Q: What does r²SCAN give for wurtzite-stannite Li2CdGeS4?
A: The hole mass (along a) is 0.73 m_e, the hole mass (along c) is 3.3 m_e and the hole mass (along b) is 5.2 m_e.

Task: estimate the r²SCAN result for orthorhombic PbLuAuS3 (space group Cmcm, orthorhombic).
Answer: volume 24 Å³ per atom

Task: estimate the r2SCAN+U result for tetragonal CrTiNbO6 (space group P42nm, tetragonal).
Answer: distance to the next valence band of its spin 0.00 eV

Task: estimate the r2SCAN shifted to the HSE06 gap result for monoclinic Mg4NF5 (space group C2/m, monoclinic).
Answer: onset of direct absorption at 1 per μm 4.28 eV, computed onset above band gap 0.69 eV, onset of direct absorption at 10 per μm 7.72 eV, direct absorption at 589 nm 0.00 per μm and efficiency of an ideal solar cell 0.5 μm thick by direct absorption 0.4 %

Task: estimate the r²SCAN result for monoclinic Ag2ScNpO6 (space group P21/c, monoclinic).
Answer: electrons per atom (filled shells, Ag 4d) 9.8, band centre from the valence band top (filled shells, Ag 4d) -1.61 eV, electrons per atom (filled shells, Sc 3d) 1.2, band centre from the valence band top (filled shells, Sc 3d) -3.37 eV, electrons per atom (filled shells, Np 6d) 1.8 and band centre from the valence band top (filled shells, Np 6d) -4.25 eV

Q: What does r2SCAN shifted to the HSE06 gap give for monoclinic Ca4DyO(BO3)3 (space group Cm, monoclinic) (remark: 4f levels left out)?
A: The onset of direct absorption at 1 per μm is 6.93 eV, the computed onset above band gap is 0.70 eV, the onset of direct absorption at 10 per μm is 7.60 eV, the direct absorption at 589 nm is 0.00 per μm and the efficiency of an ideal solar cell 0.5 μm thick by direct absorption is 0.0 %.

Task: estimate the r²SCAN result for Hf3RhIr2 (space group P4/mmm).
Answer: interband ε2 (3 eV) 11 and interband ε2 (5 eV) 14

Task: estimate the r²SCAN result for orthorhombic CrB2O6 (space group Ibam, orthorhombic).
Answer: electron mass (along c) 3.0 m_e, electron mass (along a) 6.5 m_e and electron mass (along b) 43 m_e

Task: estimate the r²SCAN result for orthorhombic La2Ga2Ge (space group Cmcm, orthorhombic).
Answer: mean Bader basin volume (La) 24.9 Å³, mean Bader basin volume (Ga) 22.9 Å³ and mean Bader basin volume (Ge) 29.6 Å³

Q: What does r²SCAN give for orthorhombic ScHfAg6 (space group Pmm2, orthorhombic)?
A: The quadrupole coupling size (Hf) is 543 MHz and the highest NQR line (Hf) is 111 MHz.

Task: estimate the r²SCAN result for cubic TiRhIr6 (space group Fm-3m, cubic).
Answer: mean Bader basin volume (Ti) 8.3 Å³, mean Bader basin volume (Rh) 12.8 Å³ and mean Bader basin volume (Ir) 15.4 Å³

Q: What does r2SCAN+rVV10 give for orthorhombic AsTe5 (space group Cmmm, orthorhombic)?
A: The width of hyperbolic range is 0.00 eV and the mean interband ε2 from 800 to 2500 nm is 89.

Q: What does r²SCAN give for monoclinic LaRh3Bi2 (space group P21/m, monoclinic)?
A: The electrons per atom (filled shells, Bi 6s) is 1.7, the band centre from the Fermi level (filled shells, Bi 6s) is -11.44 eV, the electrons per atom (filled shells, Bi 6p) is 3.2 and the band centre from the Fermi level (filled shells, Bi 6p) is -3.51 eV.

Task: estimate the r2SCAN+U+rVV10 result for trigonal MnThI6 (space group P-31m, trigonal).
Answer: electron mass (in the ab plane) 6.4 m_e and electron mass (along c) 2.0 m_e

Task: estimate the r²SCAN result for Ba5Pb3Cl (space group C2/m).
Answer: mean Bader basin volume (Ba) 32.7 Å³, mean Bader basin volume (Pb) 56.8 Å³ and mean Bader basin volume (Cl) 31.9 Å³

Q: What does r²SCAN give for tetragonal CaMgZnGa2 (space group I-4m2, tetragonal)?
A: The mean interband ε2 from 800 to 2500 nm is 17.